DFT results

According to AM05, a Co-for-Ru substitution (Co_Ru) (14-fold site) in NbRu₂RhAl₂ (P4mm) (1/8 substitution) (remark: doubtful: it includes the strain energy of another functional's geometry) has a substitution energy of 0.4 eV.
At the LDA level, a Cl-for-O substitution (Cl_O) (2-fold site) in PdHgRh₂O₆ (Cmmm) (1/18 substitution) (remark: doubtful: it includes the strain energy of another functional's geometry) shows a substitution energy of 1.9 eV.